Simulation summary

compound; space group; theory; result
PdPt3Cu2; P-3m1; r2SCAN; "real permittivity ε′ at 633 nm -15; imaginary permittivity ε″ at 633 nm 19"
SrNi5Sn2; Immm; r2SCAN; "average QTAIM atomic volume of Sr 17.5 Å³; average QTAIM atomic volume of Ni 14.7 Å³; average QTAIM atomic volume of Sn 21.3 Å³"